Calculated properties

* Cu2InMnSe4 (space group I-42m): MACE-MPA-0 (machine-learned potential) lowest optical phonon at the zone centre (negative if imaginary) 59.59 cm⁻¹
* La2Si2O7 (space group C2/m), at 10 GPa: TASK onset of strong absorption (10 per μm) 7.093 eV, reflectance at 589 nm 6.996 %, refractive index at 589 nm 1.719, extinction coefficient at 589 nm 0.000, refractive index at 193 nm 1.968, extinction coefficient at 193 nm 0.000; vs observed: La2Si2O7 (phase not stated) at ambient pressure: refractive index 1.752 (at 589 nm, least principal value)